{"formula": "TiB2", "sg": "P6/mmm", "case": "O migration by the interstitial mechanism, at the highest saddle for diffusion in three dimensions, O next to 2 B", "xc": "r2SCAN", "shortest O-B interatomic distance [Å]": 1.36, "O offset from the nearest ideal B position [Å]": 0.96, "site-to-site distance d for the O jump [Å]": 1.46}